Calculated properties

Compound  Symmetry  System  Functional  Calculated band gap [eV]  measured
AlGaN2  P3m1, no. 156  -  PBE+D3  2.7  -
ClFNa6O8Se2  Fm-3m, no. 225  using the Na6S2O8FCl cell parameters  DFT-HSE06  6.1  -
CuNi2AuSn2  P-3m1  -  DFT-r2SCAN  0.0  -
Se3TeZr2  -  two-dimensional crystal  DFT-PBE  0.3  -
Ge5SiN8  F-43m  -1% biaxial strain in the (001) plane  DFT-PBEsol  1.7  -
alpha-CsPbI3  Pm-3m  -  HSE06@PBE  2.0  -
Ta4WN5  P-6m2  -2% uniaxial strain along [0001]  LAK  0.0  -
O5TaV  Pm, no. 6  at 20 GPa  DFT-r2SCAN  1.5  -
Cd3MgSeTe4Zn  C222, no. 21  -  HSE06@PBE  1.7  -
3R-S2W  R3m, no. 160  -  HSE06@PBE  1.3  optical gap 2.07 eV (3R)
GeO8SiSn2  Imm2, no. 44  -  HSE06@PBE  3.2  -
GaGeKO4  P63, no. 173  using the KGaSiO4 cell parameters  WC  3.3  -
FeSeS  Pmn21  -1.2% biaxial strain in the (100) plane  DFT-HSE06  1.8  -
HfN4Si2  Imma, no. 74  -  PBE0  2.6  -
BaHI  P4/nmm  +1.12% shear strain between [100] and [001]  LDA (VWN)  2.2  -
TiNiGeSi  Pm  +1% uniaxial strain along [100]  DFT (LDA)  0.0  -
AsNbSe8Tl6  P-43m, no. 215  -  HSE06@PBE  1.5  -
HfO8SnZr2  C222, no. 21  -  DFT-HSE06  5.8  -
InS  -  two-dimensional crystal  MS2  2.3  -
In2SbBi  P21/m  +1.6% biaxial strain in the (001) plane  DFT-PBE  0.0  -
W2CSi  R-3m  -  r2SCAN+rVV10  0.0  -
CaFCl  P63/mmc  +0.75% uniaxial strain along [1-100]  DFT-PBE  5.5  -
alpha-AlNaO2  R-3m, no. 166  +2.4% (0001) biaxial strain, out-of-plane dimension fixed  HSE06@PBE  5.9  -
zinc-blende GaAs  F-43m  -2% biaxial strain in the (001) plane  PBE0@PBE  1.5  unstrained GaAs (sphalerite, F-43m): band gap 1.43 eV (at Γ)